Calculations on a two-dimensional crystal of MgZnPI with PBE+D3(BJ) (remark: doubtful) yield a conduction band minimum below the vacuum level of 2.20 eV. With DFT (PBEsol), we obtain for a two-dimensional crystal of CrPCl (in-plane uniaxial ε = +3%, ⊥ shortest lattice translation) (remark: doubtful) a conduction band minimum below the vacuum level of 5.38 eV. With r2SCAN meta-GGA, we obtain for a two-dimensional crystal of AuBr a conduction band minimum below the vacuum level of 3.29 eV. With DFT (PBE), we obtain for a two-dimensional crystal of BiSbS3 (remark: doubtful) a conduction band minimum below the vacuum level of 5.33 eV. With HSE06 hybrid DFT, we obtain for a two-dimensional crystal of SbAsSeTe2 (using the SbScSeTe2 cell parameters) (remark: doubtful) a conduction band minimum below the vacuum level of 4.13 eV. With HSE06 hybrid DFT, we obtain for a two-dimensional crystal of CdI2 a conduction band minimum below the vacuum level of 3.61 eV. Calculations on a two-dimensional crystal of SnPtS3Se with PBE0@PBE (remark: doubtful) yield a conduction band minimum below the vacuum level of 4.48 eV. Calculations on a two-dimensional crystal of Bi3SbSe6 with DFT (PBE) (remark: doubtful) yield a conduction band minimum below the vacuum level of 5.12 eV. With DFT (PBE), we obtain for a two-dimensional crystal of SnSSe (remark: doubtful) a conduction band minimum below the vacuum level of 5.80 eV. Calculations on a two-dimensional crystal of MoCl3 (strained +3.6% along both in-plane axes) with rSCAN yield a conduction band minimum below the vacuum level of 5.16 eV. Calculations on a two-dimensional crystal of Hf2ZrSe6 with DFT (PBE) yield a conduction band minimum below the vacuum level of 5.04 eV. With DFT-LDA, we obtain for a two-dimensional crystal of PtSSe (strained -3% along both in-plane axes) a conduction band minimum below the vacuum level of 4.56 eV. With WC, we obtain for a sheet of SnBiSbTe4 (-3% biaxial strain in its plane) a conduction band minimum below the vacuum level of 3.89 eV. With rSCAN, we obtain for a two-dimensional crystal of WSe2 (strained +2% along both in-plane axes) a conduction band minimum below the vacuum level of 4.06 eV. With rSCAN, we obtain for a two-dimensional crystal of Bi2Se2Te (remark: doubtful) a conduction band minimum below the vacuum level of 5.08 eV. Calculations on a two-dimensional crystal of MgSnS2 (uniaxially strained by +2% along a shortest lattice vector) with HSE06@PBE (remark: doubtful) yield a conduction band minimum below the vacuum level of 4.41 eV. Calculations on a two-dimensional crystal of In2SeS with r2SCAN meta-GGA yield a conduction band minimum below the vacuum level of 4.32 eV. Calculations on a two-dimensional crystal of CdPb3O4 (strained +0.8% along both in-plane axes) with DFT (PBEsol) yield a conduction band minimum below the vacuum level of 2.49 eV. Calculations on a two-dimensional crystal of BSb with DFT (PBEsol) yield a conduction band minimum below the vacuum level of 4.25 eV. With r2SCAN meta-GGA, we obtain for a two-dimensional crystal of Bi2S3 a conduction band minimum below the vacuum level of 5.25 eV. Calculations on a two-dimensional crystal of CdGeCl6 (using the CdSiCl6 cell parameters) with SCAN yield a conduction band minimum below the vacuum level of 5.21 eV. Calculations on a two-dimensional crystal of CdCl2 with LAK yield a conduction band minimum below the vacuum level of 3.83 eV. Calculations on a two-dimensional crystal of NaBiCl4 (strained +4% along both in-plane axes) with PBEsol+D3 yield a conduction band minimum below the vacuum level of 4.82 eV. With DFT (PBEsol), we obtain for a sheet of WMoO6 (remark: doubtful) a conduction band minimum below the vacuum level of 7.69 eV.